1. a-GaZnO (Ga:Zn = 1:5), Zn atom (bonded to 4 O; 2.80 Å from the defect) at interstitial H (charge -1; as H on metal; nearest metals Zn at 1.6 Å, Zn at 1.7 Å, Zn at 2.8 Å, Zn at 3.1 Å and Zn at 3.2 Å): r2SCAN (remark: not checked against measurements; a learned potential made the glass; usually not the lowest form at this charge; includes a lasting rearrangement of the glass; without the cell's charged background, about 0.2 eV higher per unit of positive charge; with the core hole its sign may differ) Zn 1s binding energy shift without final-state effects, relative to the Zn average in the defect-free film -0.20 eV, Zn 1s binding energy shift in the initial-state approximation, relative to the same atom without the defect 0.23 eV
2. In-Ga-Zn oxide (amorphous, 2:1:3 metal atomic ratio), Zn atom (bonded to 3 O and 1 H; to 4 O without the defect; 1.68 Å from the defect) at an O vacancy holding two H (charge 0; as two H on metals; the missing O was bonded to 1 Ga and 3 Zn; nearest metals Zn at 1.9 Å, Zn at 2.0 Å, Zn at 2.5 Å, Ga at 3.2 Å and Zn at 3.3 Å): r2SCAN (remark: not checked against measurements; a learned potential made the glass; with the core hole its sign may differ) Zn 1s binding energy shift without final-state effects, relative to the Zn average in the defect-free film 0.42 eV, Zn 1s binding energy shift in the initial-state approximation, relative to the same atom without the defect 0.49 eV
3. a-InZnO (In:Zn = 1:5), Zn atom (bonded to 4 O; 2.78 Å from the defect) at interstitial H (charge -1; as H on metal; nearest metals Zn at 1.7 Å, In at 1.9 Å, Zn at 2.7 Å, Zn at 2.8 Å and Zn at 3.0 Å): r2SCAN (remark: not checked against measurements; a learned potential made the glass; usually not the lowest form at this charge; includes a lasting rearrangement of the glass; without the cell's charged background, about 0.2 eV higher per unit of positive charge; with the core hole its sign may differ) Zn 1s binding energy shift without final-state effects, relative to the Zn average in the defect-free film 0.08 eV, Zn 1s binding energy shift in the initial-state approximation, relative to the same atom without the defect 0.15 eV
4. amorphous Ga-Zn oxide (Ga:Zn = 1:2), Zn atom (bonded to 3 O; 2.41 Å from the defect) at an O vacancy (charge +2; the missing O was bonded to 4 Zn; nearest metals Zn at 1.9 Å, Zn at 2.1 Å, Zn at 2.4 Å, Zn at 3.0 Å and Zn at 3.3 Å): r2SCAN (remark: not checked against measurements; a learned potential made the glass; without the cell's charged background, about 0.2 eV higher per unit of positive charge; with the core hole its sign may differ) Zn 1s binding energy shift without final-state effects, relative to the Zn average in the defect-free film 0.76 eV, Zn 1s binding energy shift in the initial-state approximation, relative to the same atom without the defect -0.17 eV